PBEsol on HSE06 bands+SOC gives TiSiC2 (P-4m2) (at 3 GPa) a p-type carrier mobility at 300 K (orientational average) of 235.5 cm2/V·s, a basal-plane hole mobility at 300 K of 144.0 cm2/V·s and a hole mobility along the c axis at 300 K of 418.6 cm2/V·s.